We ran r2SCAN+rVV10 on a neutral missing Al atom in ordered In$_{0.875}$Al$_{0.125}$As (F$\bar{4}$3m, No. 216) (Al-rich growth conditions) and found that its unrelaxed formation energy is 4.44 eV.

We ran r2SCAN+rVV10 on the (010) surface of In$_{2}$Te$_{2}$Se (Cc, No. 9) (TeSe-terminated, with In beneath, from the bulk band edges) and found that its ionization energy is 5.46 eV.

When a complex of H at an interstitial site and a N atom occupying an O lattice site in ZnGaInO$_{4}$ (P2/m, No. 10) (ordered alloy) is calculated with DFT-HSE06 (remark: N_O–H_i(+5) may not be converged), the net spin moment (charge +5) is 1 μB.

When the (100) surface of CoCaN (P4$_{2}$/mmc, No. 131) (Ca$_{2}$N-terminated, with Co$_{2}$N beneath, from the bulk band edges) is calculated with DFT-HSE06, the ionization energy is 3.49 eV.

We ran DFT-r2SCAN on antisite O on the N sublattice in sinoite (Si$_{2}$N$_{2}$O) (remark: some electrons of O_N(-3) may be the host's own) and found that its transition level above valence band (-1/-3) is 5.52 eV.

We ran r2SCAN with HSE06 band edges on a missing F atom in BaSiF$_{6}$ (R$\bar{3}$m, No. 166) and found that its unpaired electrons (charge +1) is 0.00, its unpaired electrons (charge 0) is 1 and its unpaired electrons (charge -1) is 0.00.

We ran DFT-r2SCAN on the (110) surface of Tl$_{3}$Pr$_{5}$ (I4/mcm, No. 140) (terminated by a half layer of Pr, with Tl beneath) and found that its work function is 3.08 eV.

We ran DFT-r2SCAN on the (010) surface of Ir3Si5 (P21/c) (ending in half a plane of Ir2Si2 over Si, 2 Ir, Si, Si, 2 Si, 2 Ir, Si, Si, Ir, 2 Si, 2 Si, Ir, Si, Si, 2 Ir, 2 Si, Si, Si, 2 Ir, Si, Ir2Si2 and Si) and found that its tensile surface stress averaged over directions is 0.8 N/m.

We ran DFT-r2SCAN on the (10-1) surface of TbO(OH) (P21/m) (ending in H over O) and found that its surface energy is 0.75 J/m².

When a complex of F at an interstitial site and a C atom occupying an O lattice site in alpha-quartz SiO$_{2}$ (P3$_{2}$21, No. 154) is calculated with DFT-r2SCAN (remark: C_O–F_i can rearrange into a lower defect), the metastable transition level above valence band (+2/+1) is -0.39 eV and the metastable transition level above valence band (-1/-2) is 5.85 eV.

We ran r2SCAN+rVV10 on the (110) surface of Ba$_{4}$GeSiS$_{8}$ (Pmc2$_{1}$, No. 26) (terminated by 2 S (out of Ba$_{2}$GeSiS$_{4}$), with Ba$_{2}$GeSiS$_{2}$ (out of Ba$_{2}$GeSiS$_{4}$) and 3 S beneath, from the bulk band edges) and found that its ionization energy is 6.72 eV.

We ran r2SCAN+rVV10 on the (311) surface of Nd7S6Cl9 (P2/c) (ending in Cl over Cl, Cl and S2Cl2, from the bulk band edges) (remark: 4f levels left out) and found that its electron affinity is 3.82 eV.

We ran DFT-r2SCAN on a dilute S solute in Pt2Si (I4/mmm) (remark: it replaces Si; with a chemical potential of -1.88 eV for the replaced atom) and found that its heat of solution from its element is 1.67 eV.

When the (112) surface of tetragonal scheelite VBiO$_{4}$ (I4$_{1}$/a, No. 88) (O-terminated, with O beneath) is calculated with DFT-r2SCAN, the surface energy is 0.53 J/m².

When the (110) surface of W$_{5}$Nb (Cmmm, No. 65) (terminated by a half layer of Nb, with W beneath) is calculated with DFT-r2SCAN, the outer atoms move out from slab middle (Nb) is -0.17 Å.

We ran r2SCAN+rVV10 on PtBa$_{4}$N (C2/m, No. 12) and found that its layer spacing in the crystal is 7.48 Å and its shortest contact between layers is 4.89 Å.